First-principles data

HfCu9In2 [R-3m] was studied in r²SCAN, where its mean atomic volume equals 14 Å3/atom.
the manganese scandium indium bromide MnScInBr6 [P312] was studied in r2SCAN+U+rVV10, where its number of 3d electrons per manganese atom in filled states equals 5.2, its occupied Mn 3d band centre relative to the VBM equals -3.91 eV, its number of 3d electrons per scandium atom in filled states equals 1.5, its number of 5s electrons per indium atom in filled states equals 1.9, its occupied In 5s band centre relative to the VBM equals -2.32 eV and its number of 5p electrons per indium atom in filled states equals 0.8.
calcium thiosilicate (Ca2SiS4) [P21/m] was studied in r2SCAN shifted to the HSE06 gap, where its long-wavelength index of refraction equals 2.19, its ε∞ equals 4.78, its refractive index n (λ = 589 nm) equals 2.26, its long-wavelength Δn equals 0.043, its birefringence at 589 nm equals 0.045 and its V-number equals 22.
Within r2SCAN+rVV10, the francium yttrium cadmium sulfide FrYCdS3 [Cmcm] is found to have a principal component of the electric field gradient at the francium site of 17.4 ×10²¹ V/m², a (Vxx − Vyy)/Vzz at the Fr site of 0.14, a principal component of the electric field gradient at the yttrium site of 4.15 ×10²¹ V/m², a (Vxx − Vyy)/Vzz at the Y site of 0.72, a principal component of the electric field gradient at the cadmium site of -8.93 ×10²¹ V/m² and a (Vxx − Vyy)/Vzz at the Cd site of 0.15.
Sr2B5O9(OH)·H2O [P1] was studied in r²SCAN, where its CBM effective mass equals 0.61 m₀.
the Mg-Ag-Ga compound Mg2Ag5Ga2 [C2/c] was studied in r²SCAN, where its mean net atomic charge of Mg from Bader analysis equals 1.56 e, its mean net atomic charge of Ag from Bader analysis equals -0.53 e and its mean net atomic charge of Ga from Bader analysis equals -0.22 e.
Within r²SCAN, the calcium zirconium arsenide CaZrAs2 [R-3m] is found to have a reflectivity for light of wavelength 450 nm of 27 %, a reflectivity for light of wavelength 550 nm of 38 %, a reflectivity for light of wavelength 633 nm of 48 % and a reflectivity for light of wavelength 650 nm of 47 %.
Within r²SCAN, the Ag-Zn-In compound Ag9Zn2In [P4/mmm] is found to have an average imaginary part of the interband relative permittivity (800–2500 nm) of 22.
C4H15NO12Si5 [P21] was studied in r2SCAN+rVV10, where its valence-band hole effective mass at an angle of 2° to c equals 29 m₀, its b-axis hole effective mass equals 34 m₀ and its hole eff. mass (2° from bc-plane normal) equals 34 m₀.
Within r2SCAN+rVV10, the rubidium copper gold bromide Rb2Cu2AuBr6 [C2/m] is found to have a σ_abs/V for a small spherical nanoparticle in water at λ = 400–700 nm of 8.0 μm²/μm³ and a σ_abs/V for a small spherical nanoparticle in water at λ = 700–1350 nm of 6.3 μm²/μm³.
Within r²SCAN, CaCu5-type ThFe5 is found to have a site-resolved magnetic moment (Th) of -0.40 μB.
Within r2SCAN+U, LiMoSiO4 [Cmcm] is found to have a calculated bandgap energy of 3.7 eV.
beta-GaS [P63/mmc] was studied in r2SCAN+rVV10, where its VB1–VB2 splitting equals 1.01 eV.
the lanthanum nickel germanide LaNiGe2 [Cmmm] was studied in r²SCAN, where its absorptive part of the interband relative permittivity at 3 eV equals 11 and its absorptive part of the interband relative permittivity at 5 eV equals 11.
the Eu-Pd-In compound EuPdIn [P-62m] was studied in r²SCAN, where its stiffness matrix element C11 equals 100 GPa, its stiffness matrix element C12 equals 47.6 GPa, its stiffness matrix element C13 equals 57.7 GPa, its stiffness matrix element C33 equals 86.3 GPa and its stiffness matrix element C44 equals 35.7 GPa.
the Pt-Ag-Zn compound Pt5AgZn6 [Cmmm] was studied in r²SCAN, where its density of states at the Fermi energy including spin-orbit interaction equals 0.22 per eV per atom.
Within r²SCAN, the lithium copper rhodium oxide Li2CuRhO4 [P2/m] is found to have a Curie temperature of 138 K, a magnetic transition temperature from mean-field theory (MFT) of 373 K, a Curie–Weiss temperature of 231 K and a magnon band width of 605 meV.
Within r²SCAN, ordered Hf0.5Zr0.5Si2 [Amm2] is found to have a CIE L* of 78, a CIELAB a* of -1, a yellowness (b*) of 1 and a C* of 1.
the Ti-V compound Ti5V [Amm2] was studied in r²SCAN, where its net magnetic moment μ equals 0.0 μB/atom.
Within r2SCAN+rVV10 shifted to the HSE06 gap, trichlorobiphenyl (C12H7Cl3) [Cc] is found to have a long-wavelength index of refraction of 1.87, an ε∞ of 3.49, a refractive index n (λ = 589 nm) of 1.93, a long-wavelength Δn of 0.355, a birefringence at 589 nm of 0.407 and a V-number of 19.
BaAg(SeO3)2 [C2/c] was studied in r²SCAN, where its bandgap pressure coefficient αP equals -15.5 meV/GPa, its calculated volumetric deformation potential of the energy gap equals 0.43 eV, its calculated aV (lowest direct gap) equals 0.27 eV, its volume scaling exponent of the magnetic moment equals 0.34 and its K equals 27.9 GPa.
the Ag-Zn compound Ag2Zn [I4/mmm] was studied in r²SCAN, where its reflectivity for light of wavelength 450 nm equals 63 %, its reflectivity for light of wavelength 550 nm equals 92 %, its reflectivity for light of wavelength 633 nm equals 95 % and its reflectivity for light of wavelength 650 nm equals 95 %.
Ag2CdSiTe3S [Cm] was studied in r2SCAN+rVV10, where its principal component of the electric field gradient at the silver site equals -4.71 ×10²¹ V/m², its (Vxx − Vyy)/Vzz at the Ag site equals 0.42, its principal component of the electric field gradient at the cadmium site equals 7.53 ×10²¹ V/m², its (Vxx − Vyy)/Vzz at the Cd site equals 0.28, its principal component of the electric field gradient at the silicon site equals -0.65 ×10²¹ V/m² and its (Vxx − Vyy)/Vzz at the Si site equals 0.50.
the hafnium zirconium indium carbide HfZrInC [P-3m1] was studied in r²SCAN, where its CIE L* equals 76, its CIELAB a* equals -2, its yellowness (b*) equals 2 and its C* equals 3.
Within r²SCAN, the Y-Au-Al compound Y3Au4Al7 [C2/m] is found to have an absorptive part of the interband relative permittivity at 3 eV of 13 and an absorptive part of the interband relative permittivity at 5 eV of 8.2.
Within r²SCAN, MgPdSn [F-43m] is found to have an average volume of magnesium atoms by Bader partitioning of 6.6 Å3, an average volume of palladium atoms by Bader partitioning of 28.1 Å3 and an average volume of tin atoms by Bader partitioning of 27.8 Å3.
Within r²SCAN, Rb3LaF6 [C2/m] is found to have an n-type DOS effective mass of 0.56 m₀, an effective density of states at the conduction band edge at 300 K of 1.1e+19 cm^-3, an energy separation between the two lowest conduction bands of 0.96 eV, a valence-band hole effective mass of 7.6 m₀, a mdh* of 14 m₀ and an effective density of states in the valence band at 300 K of 1.4e+21 cm^-3.
Within r²SCAN, BaPd2Al3 [Cmcm] is found to have a Ba 5d projected DOS at the Fermi level (states/eV per Ba atom) of 0.56, a Pd 4d projected DOS at the Fermi level (states/eV per Pd atom) of 0.21 and an Al 3p projected DOS at the Fermi level (states/eV per Al atom) of 0.40.
Within r²SCAN, ordered HfNiCuIn0.5Al0.5 [P-4m2] is found to have an average volume of hafnium atoms by Bader partitioning of 13.6 Å3, an average volume of nickel atoms by Bader partitioning of 16.7 Å3, an average volume of copper atoms by Bader partitioning of 15.5 Å3, an average volume of indium atoms by Bader partitioning of 17.9 Å3 and an average volume of aluminum atoms by Bader partitioning of 9.2 Å3.
Within r2SCAN+rVV10, Rb2LiNp2Se6 [C2/m] is found to have a net magnetic moment μ of 0.0 μB/atom.
dicobalt arsenide (Co2As) [Amm2] was studied in r²SCAN, where its average volume of cobalt atoms by Bader partitioning equals 10.7 Å3 and its average volume of arsenic atoms by Bader partitioning equals 14.8 Å3.
rhombohedral pyrochlore La3Zn2Sb3O14 was studied in r²SCAN, where its mean net atomic charge of La from Bader analysis equals 2.19 e, its mean net atomic charge of Zn from Bader analysis equals 1.38 e, its mean net atomic charge of Sb from Bader analysis equals 3.08 e and its mean net atomic charge of O from Bader analysis equals -1.33 e.